First-principles data

formula	symmetry	functional	result
Pd13Fe3	No. 38	DFT (r2SCAN)	occupation n_3d per Fe atom 6.3; Fe 3d-band center vs. EF (occupied states) -4.06 eV; occupation n_4d per Pd atom 9.3; Pd 4d-band center vs. EF (occupied states) -2.82 eV
ScYAsTe	No. 160	r²SCAN+rVV10	occupation n_4d per Y atom 2.1; occupation n_3d per Sc atom 1.8; Sc 3d-band center vs. EF (occupied states) -2.74 eV; occupation n_4s per As atom 1.5; As 4s-band center vs. EF (occupied states) -11.23 eV; occupation n_4p per As atom 4.0
SrPd2Zn3	P6/mmm	DFT (r2SCAN)	occupation n_4d per Pd atom 9.6; Pd 4d-band center vs. EF (occupied states) -3.21 eV; occupation n_3d per Zn atom 10; Zn 3d-band center vs. EF (occupied states) -7.54 eV
NbCe4O10	No. 166	r²SCAN+U	occupation n_5d per Ce atom 1.3; Ce 5d-band center vs. EF (occupied states) -4.86 eV; occupation n_4f per Ce atom 0.9; Ce 4f-band center vs. EF (occupied states) -2.55 eV; occupation n_4d per Nb atom 2.5; Nb 4d-band center vs. EF (occupied states) -5.50 eV